MgCd5S2Te4 (P3m1) by HSE06 => softest optical mode frequency at q = 0 (negative if unstable) 20.88 cm⁻¹
AuCuCs₂I₆ (I4/mmm) by PBEsol => softest optical mode frequency at q = 0 (negative if unstable) 22.83 cm⁻¹